First-principles data

With r²SCAN+rVV10, we obtain for SnPt3S8 (C2/m) a hole effective mass m_h* harmonically averaged over directions of 1.096 m₀. Calculations on In2Al2STe3 (P3m1) (+2% biaxial strain in the (0001) plane) with PBEsol+D3(BJ) yield a calculated band gap of 0.4 eV. Calculations on Hf2ZrVO8 (Pmm2) with PBEsol yield a ρ_calc of 4.492 g/cm3, a mean nearest-neighbour (NN) spacing of 1.916 angstrom, a unit cell dimension a of 3.940 angstrom, a cell length b of 6.353 angstrom, a cell parameter along the c axis of 9.261 angstrom and a mean V-site bond distance (CN = 5) of 1.888 angstrom. With r2SCAN, we obtain for CaRhCl6 (R-3) (+3.38% shear strain between [0001] and [11-20]) a calculated band gap of 0.0 eV. With PBEsol, we obtain for Pt8Cu3AgGa4 (Immm) a near-Fermi-level density of states (DOS, window half-width ≈ 0.4 eV) of 0.264 states/eV per atom. With PBEsol, we obtain for WNb (Cmmm) a calculated band gap of 0.0 eV. With MACE-MPA-0+D3(BJ) (machine-learned potential), we obtain for SrCaBi4O8 (Cm) a G_VRH of 19.41 GPa, a Young's modulus E in the Hill approximation of 48.78 GPa and a Poisson's ratio (Voigt–Reuss–Hill average) of 0.257. With r2SCAN, we obtain for Sc4PdCu2Ga (R-3m) ((11-20)-plane biaxial strain: -1%) a calculated band gap of 0.0 eV. Calculations on Co3Cu2 (R-3m) with EAM (force field) (remark: without LO-TO splitting) yield a highest optical phonon frequency at Γ of 297 1/cm. Calculations on EuCoZn3 (Pm-3m) with SevenNet-l3i5 (machine-learned potential) yield a ΔH_f of -0.1 eV atom⁻¹. With mBJ, we obtain for C10H22 (P-1) (at a pressure of 2 GPa) an electron effective mass m* of 0.97 m₀. Calculations on benitoite-type BaSi4O9 with TM yield a ΔH_f of -3.0 eV atom⁻¹.